First-principles data

crystal, space group, case, theory, remark, result
TiPt2Se3Te3, #157, "+2.4% biaxial strain in the (0001) plane, other dimensions held", r2SCAN+D3(BJ), -, "energy relative to the unstrained cell 11.76 meV/atom; mean in-plane stress, positive in tension 3.124 GPa"
FeRh4AuGa2, P4/mmm, +1.5% biaxial strain in the (001) plane, PET-OMat-S (machine-learned potential), doubtful: it relaxed to a cell whose proportions differ from the given one's by over 8%, "energy relative to the unstrained cell 1.986 meV/atom; mean in-plane stress, positive in tension 1.505 GPa"
Mg3La3Pt2Pd, #189, -1% biaxial strain in the (0001) plane, PET-OMat-S (machine-learned potential), -, "energy relative to the unstrained cell 0.898 meV/atom; mean in-plane stress, positive in tension -0.616 GPa"
ordered In0.5Ga0.5As, #156, +2.4% biaxial strain in the (10-10) plane, DFT (PBEsol), -, "energy relative to the unstrained cell 10.27 meV/atom; mean in-plane stress, positive in tension 2.729 GPa"
InGa5AsSb5, #156, -1.2% uniaxial strain along [0001], r2SCAN-L, -, "energy relative to the unstrained cell 1.860 meV/atom; uniaxial stress, positive in tension -1.088 GPa"
In4GaP4Bi, #160, -1% biaxial strain in the (0001) plane, PET-MAD-S 1.6 (machine-learned potential), -, "energy relative to the unstrained cell 1.931 meV/atom; mean in-plane stress, positive in tension -1.145 GPa"
Nb3W2Mo3, #71, +1% biaxial strain in the (001) plane, PET-OMat-S (machine-learned potential), -, "energy relative to the unstrained cell 3.295 meV/atom; mean in-plane stress, positive in tension 3.119 GPa"
ordered Mg0.5Zn0.5S0.5Se0.5, #6, -0.8% biaxial strain in the (001) plane, PET-MAD-S 1.6+D3(BJ) (machine-learned potential), -, "energy relative to the unstrained cell 1.018 meV/atom; mean in-plane stress, positive in tension -0.913 GPa"
zinc-blende Si0.5Sn0.5, -, +1.5% biaxial strain in the (111) plane, PET-OMat-S (machine-learned potential), -, "energy relative to the unstrained cell 4.811 meV/atom; mean in-plane stress, positive in tension 1.748 GPa"
PdIn, Pm-3m, +3.6% biaxial strain in the (110) plane, PET-OMat-S (machine-learned potential), -, "energy relative to the unstrained cell 18.64 meV/atom; mean in-plane stress, positive in tension 4.165 GPa"
36H-SiC, -, +6.75% shear strain between [0001] and [11-20], PET-MAD-S 1.6+D3(BJ) (machine-learned potential), -, energy relative to the unstrained cell 21.79 meV/atom; shear stress 10.26 GPa
Sc3Se2S2, #12, +2% uniaxial strain along [010], PET-OMat-S (machine-learned potential), -, "energy relative to the unstrained cell 2.390 meV/atom; uniaxial stress, positive in tension 1.710 GPa"
Y6NiGe2, P-62m, +1% biaxial strain in the (10-10) plane, PET-OMAD-S (machine-learned potential), -, "energy relative to the unstrained cell 1.372 meV/atom; mean in-plane stress, positive in tension 0.897 GPa"
ordered GaP0.875Sb0.125, #121, "+1.6% biaxial strain in the (001) plane, other dimensions held", PET-OMAD-S (machine-learned potential), -, "energy relative to the unstrained cell 5.436 meV/atom; mean in-plane stress, positive in tension 2.500 GPa"
CoAg6Al, #123, +2.25% biaxial strain in the (001) plane, EAM (force field), -, "energy relative to the unstrained cell 4.697 meV/atom; mean in-plane stress, positive in tension 1.897 GPa"
TaIr2, Cmmm, -3% uniaxial strain along [100], PET-OMat-S (machine-learned potential), -, "energy relative to the unstrained cell 12.72 meV/atom; uniaxial stress, positive in tension -8.803 GPa"
MgZnSiAl2, #107, "+3% uniaxial strain along [110], other dimensions held", SevenNet-0 (machine-learned potential), -, "energy relative to the unstrained cell 4.391 meV/atom; uniaxial stress, positive in tension 2.522 GPa"
IrCu4Ag, #156, "+3% uniaxial strain along [11-20], other dimensions held", SevenNet-l3i5 (machine-learned potential), -, "energy relative to the unstrained cell 8.755 meV/atom; uniaxial stress, positive in tension 6.544 GPa"
L12 AuCu3, #221, +3.6% shear strain between [001] and [110], MACE-MPA-0 (machine-learned potential), -, energy relative to the unstrained cell 3.755 meV/atom; shear stress 2.457 GPa
Al5BNP3As2, #6, -1% biaxial strain in the (100) plane, PET-MAD-S 1.6 (machine-learned potential), -, "energy relative to the unstrained cell 2.222 meV/atom; mean in-plane stress, positive in tension -2.012 GPa"
Ag2GeTe3, #36, -4.5% biaxial strain in the (100) plane, DFT (PBEsol), -, "energy relative to the unstrained cell 24.26 meV/atom; mean in-plane stress, positive in tension -2.216 GPa"
Hf2RuAl3, P63/mmc, +3.6% uniaxial strain along [11-20], PET-OMat-S (machine-learned potential), -, "energy relative to the unstrained cell 11.96 meV/atom; uniaxial stress, positive in tension 6.121 GPa"
PbGeSi4N8, I-4, +3% shear strain between [100] and [001], GFN1-xTB (tight binding), -, energy relative to the unstrained cell 3.030 meV/atom; shear stress 2.775 GPa
ordered Ta0.5Nb0.5N, #44, -2% biaxial strain in the (001) plane, vdW-DF2, -, "energy relative to the unstrained cell 21.51 meV/atom; mean in-plane stress, positive in tension -15.45 GPa"
PtAlIn, #129, +0.75% uniaxial strain along [100], SevenNet-0 (machine-learned potential), -, "energy relative to the unstrained cell 0.250 meV/atom; uniaxial stress, positive in tension 0.539 GPa"
AlBiS, Cmc21, -2% biaxial strain in the (001) plane, DFT (PBEsol), doubtful, energy relative to the unstrained cell 6.507 meV/atom
stannite-type Cu2CdSiTe4, -, -4.5% biaxial strain in the (100) plane, r2SCAN meta-GGA, -, "energy relative to the unstrained cell 25.59 meV/atom; mean in-plane stress, positive in tension -3.332 GPa"
BeHg4Te5, I-4, "+2.4% biaxial strain in the (001) plane, other dimensions held", PET-OMat-S (machine-learned potential), -, "energy relative to the unstrained cell 8.657 meV/atom; mean in-plane stress, positive in tension 1.643 GPa"
O3-NaCoO2, #166, "+1% uniaxial strain along [1-100], other dimensions held", PET-OMat-S (machine-learned potential), -, "energy relative to the unstrained cell 0.910 meV/atom; uniaxial stress, positive in tension 3.013 GPa"
ZrTa2Fe3, #123, "+2.4% biaxial strain in the (001) plane, other dimensions held", DFT (PBEsol), doubtful, energy relative to the unstrained cell 23.15 meV/atom
NbWGe2Si2, #12, -0.8% biaxial strain in the (001) plane, PET-MAD-S 1.6 (machine-learned potential), -, "energy relative to the unstrained cell 2.281 meV/atom; mean in-plane stress, positive in tension -3.140 GPa"
Cu2ZnGeTe4, I-4, +0.5% uniaxial strain along [001], DFT (PBEsol), -, "energy relative to the unstrained cell 0.052 meV/atom; uniaxial stress, positive in tension 0.227 GPa"